DFT results

GaNbS<sub>4</sub> in P2/m
functional: PBEsol
remark: doubtful: it includes the strain energy of another functional's geometry
ΔH<sub>f</sub>: -0.74 eV per atom

PtHg<sub>3</sub>Se<sub>3</sub>Te in P4/mmm
functional: PBEsol
ΔH<sub>f</sub>: -0.04 eV per atom

NaLiAs<sub>2</sub>F<sub>12</sub> in R-3m
functional: PET-MAD-S 1.6 (machine-learned potential)
ΔH<sub>f</sub>: -2.58 eV per atom

C15b Laves phase MgCu<sub>4</sub>Sn
functional: PBEsol
remark: doubtful: it includes the strain energy of another functional's geometry
ΔH<sub>f</sub>: -0.13 eV per atom